{"formula": "ordered RbK0.5Na0.5S3", "sg": "Cm, monoclinic", "xc": "optB88-vdW", "remark": "doubtful: the cell and its end members may not have kept one structure", "energy of mixing ΔE_mix (reference states: RbKS3 and RbNaS3, both in space group Cmc21) [meV per atom]": 6.205}